WC run on Ca3AsCl3 [Pm-3m], O-for-Cl substitution, substitution level 1/12 finished: theoretical largest energy gap near the Fermi level = 1.952 eV, theoretical gap between the highest occupied and lowest unoccupied levels = 0.000 eV